Simulation summary

Sn3N4 (P31c)
functional: GGA-PBEsol
remark: without LO-TO splitting
highest phonon wavenumber at q = 0 (without LO–TO splitting): 753 cm-1

NbSSe, two-dimensional crystal
functional: GGA-PBEsol
remark: without LO-TO splitting
highest phonon wavenumber at q = 0 (without LO–TO splitting): 372 cm-1